Q: What does r²SCAN+rVV10 give for (Be, Sn) co-doped layered hexagonal GaN with 25% Be and 25% Sn on the cation sites, layers held flat (zero external stress, random alloy modelled by one Ga₂₄Be₁₂Sn₁₂N₄₈ SQS) (remark: not checked against measurements)?
A: The energy relative to the wurtzite phase is 354.1 meV per formula unit.

Task: estimate the HSE06 on r²SCAN+rVV10 geometries result for (Mg, W) co-doped layered hexagonal GaN with 25% Mg and 8.33% W on the cation sites, layers held flat (zero external stress, random alloy modelled by one Ga₃₂Mg₁₂W₄N₄₈ SQS) (remark: not checked against measurements).
Answer: energy relative to the wurtzite phase 267.9 meV per formula unit

Task: estimate the r2SCAN result for rock salt Al0.67Sc0.33N with Mg on 4.17% of the cation sites and Si on 4.17% of the cation sites (stress-free, one quasi-random Al28Sc16Si2Mg2N48 cell) (remark: the same calculation in r2SCAN+rVV10 missed its lab check).
Answer: energy relative to the wurtzite phase 157.2 meV per formula unit

Q: What does r²SCAN+rVV10 give for (Ca, Sn) co-doped layered hexagonal GaN with 25% Ca and 25% Sn on the cation sites, layers held flat (zero external stress, random alloy modelled by one Ga₂₄Ca₁₂Sn₁₂N₄₈ SQS) (remark: not checked against measurements)?
A: The energy relative to the wurtzite phase is 229.7 meV per formula unit.

Q: What does r²SCAN+rVV10 give for Zn+Sn co-substituted rocksalt GaN (cation-site fractions: 4.17% Zn, 4.17% Sn) (zero external stress, random alloy modelled by one Ga₄₄Zn₂Sn₂N₄₈ SQS) (remark: this method missed its lab check)?
A: The energy relative to the wurtzite phase is 846.8 meV per formula unit.

Task: estimate the HSE06 on r²SCAN+rVV10 geometries result for layered hexagonal (held flat) Zn0.67Mg0.33O with uncompensated vacancies on 4.17% of the O sites (zero external stress, random alloy modelled by one Zn₃₂Mg₁₆O₄₆ SQS) (remark: not checked against measurements).
Answer: energy relative to the wurtzite phase 75.5 meV per formula unit

Task: estimate the r²SCAN+rVV10 result for layered hexagonal (held flat) Al0.75Sc0.25N with Ca on 8.33% of the cation sites and Zr on 8.33% of the cation sites (stress-free, one quasi-random Al28Sc12Zr4Ca4N48 cell) (remark: not checked against measurements).
Answer: energy relative to the wurtzite phase 80.5 meV per formula unit

Task: estimate the HSE06 on r²SCAN+rVV10 geometries result for (Ga, Y) co-doped layered hexagonal AlN with 12.5% Ga and 12.5% Y on the cation sites, layers held flat (zero external stress, random alloy modelled by one Al₃₆Ga₆Y₆N₄₈ SQS) (remark: not checked against measurements).
Answer: energy relative to the wurtzite phase 239.9 meV per formula unit

Task: estimate the PBEsol result for zinc blende AlN with Y on 25% of the cation sites (stress-free, one quasi-random Al36Y12N48 cell) (remark: not checked against measurements).
Answer: energy relative to the wurtzite phase -49.8 meV per formula unit

Task: estimate the r²SCAN+rVV10 result for a rocksalt (RS) Al₀.₇₅Sc₀.₂₅N supercell with substitutional doping of 2.08 Si per 100 cations and 2.08 C per 100 anions (zero external stress, random alloy modelled by one Al₃₅Sc₁₂SiCN₄₇ SQS) (remark: this method missed its lab check).
Answer: energy relative to the wurtzite phase 183.3 meV per formula unit